Computed values

[hybrid DFT (HSE06)] Pb₃SiCl₂ (C2/m, monoclinic): cell volume per atom = 31.1 Å^3/atom
[DFT (PBEsol)] BaInAlGe2 (P3m1): cell volume per atom = 26.0 Å^3/atom